intermediate in the aqueous cleavage of the Ge-F bond of Ge(OH)3-F by OH⁻, 3 further explicit waters, etchant at 1 mol/L, associative path; at this point: adduct
functional: B3LYP-D4/C-PCM
internuclear distance of the scissile Ge–F bond to the leaving group: 1.903 Å

gaseous GeF3(OH)
functional: PBE0-D3(BJ)
Ge-F bond length (central atom to ligand): 1.698 Å
Ge-O bond length (central atom to ligand): 1.723 Å
partial charge on the central Ge from IAO population analysis: 1.95 e
net Bader charge on the Ge center: 2.67 e

gaseous GeF2(NH2), name: amidodifluorogermanium
functional: ωB97X-D3(BJ)
distance from central Ge to ligand F: 1.740 Å
Ge–N distance: 1.831 Å
angle F-Ge-F: 106 degrees
fluorine–germanium–nitrogen angle: 105 degrees

the second transition state in the aqueous cleavage of the Ge-F bond of [GeF4-F]⁻ by water (helped by HF), 3 further explicit waters, etchant at 1 mol/L, associative path; at this point: Ge-F breaks and 4 H transfers
functional: B3LYP-D4/C-PCM
internuclear distance of the scissile Ge–F bond to the leaving group: 2.712 Å
imaginary frequency (absolute value): 80 1/cm

second transition state in the aqueous cleavage of the Ge-F bond of Ge(OH)3-F by acid hydrolysis with H3O⁺, 3 further explicit waters, etchant at 1 mol/L, associative path; at this point: Ge-F breaks and 2 H transfers
functional: B3LYP-D4/C-PCM
internuclear distance of the scissile Ge–F bond to the leaving group: 2.280 Å
imaginary frequency (absolute value): 170 1/cm

gaseous GeFBr⁻, doublet, anion of: bromofluorogermylene
functional: ωB97X-D3(BJ)
Ge–F distance: 1.827 Å
Ge–Br distance: 2.502 Å
bromine–germanium–fluorine angle: 97 degrees

gaseous GeF3Br, name: bromotrifluorogermane
functional: ωB97X-D3(BJ)
distance from central Ge to ligand F: 1.704 Å
Ge–Br distance: 2.229 Å
bromine–germanium–fluorine angle: 112 degrees
angle F-Ge-F: 107 degrees

gaseous GeF4(NH3)
functional: PBE0-D3(BJ)
Ge-F bond length (central atom to ligand): 1.716 Å
Ge-N bond length (central atom to ligand): 2.115 Å
partial charge on the central Ge from IAO population analysis: 1.93 e
net Bader charge on the Ge center: 2.70 e

gaseous GeF4(C2H4)
functional: PBE0-D3(BJ)
Ge-F bond length (central atom to ligand): 1.688 Å
shortest Ge-C bond length (center to ligand): 3.421 Å
longest Ge–C coordination distance at the Ge center: 3.427 Å
partial charge on the central Ge from IAO population analysis: 2.03 e
net Bader charge on the Ge center: 2.73 e

gaseous GeF(OH)3, name: fluorotrihydroxygermane
functional: ωB97X-D3(BJ)
Ge–F distance: 1.732 Å
distance from central Ge to ligand O: 1.746 Å
narrowest F–Ge–O angle: 106 degrees
∠(F–Ge–O)_max: 110 degrees
O-Ge-O bond angle (min.): 108 degrees
largest angle subtended at Ge by two O atoms: 112 degrees

gaseous GeF4(py), name: tetrafluoro(pyridine)germanium
functional: ωB97X-D3(BJ)
distance from central Ge to ligand F: 1.732 Å
Ge–N distance: 2.108 Å
F-Ge-F bond angle (min.): 95 degrees
largest angle subtended at Ge by two F atoms: 120 degrees
narrowest F–Ge–N angle: 84 degrees
∠(F–Ge–N)_max: 180 degrees

second intermediate in the aqueous cleavage of the Ge-F bond of Ge(OH)3-F by water, 3 further explicit waters, in pure water, associative path; at this point: adduct
functional: B3LYP-D4/C-PCM
internuclear distance of the scissile Ge–F bond to the leaving group: 1.884 Å

gaseous GeF2Cl2⁻, doublet, anion of: dichlorodifluorogermane
functional: ωB97X-D3(BJ)
distance from central Ge to ligand F: 1.765 Å
distance from central Ge to ligand Cl: 2.348 Å
angle Cl-Ge-Cl: 156 degrees
chlorine–germanium–fluorine angle: 98 degrees
angle F-Ge-F: 100 degrees

gaseous GeF2, name: difluorogermylene
functional: ωB97X-D3(BJ)
distance from central Ge to ligand F: 1.747 Å
angle F-Ge-F: 97 degrees

gaseous GeF3
functional: PBE0-D3(BJ)
Ge-F bond length (central atom to ligand): 1.717 Å
partial charge on the central Ge from IAO population analysis: 1.53 e
net Bader charge on the Ge center: 2.05 e